1. yttrium platinum boride (YPt3B) (space group #221): PBEsol cell volume per atom 15.7 A^3/atom
2. InGaAsSb (space group #160), +1% biaxial strain in the (10-10) plane: PBE calculated band-gap energy 0.00 eV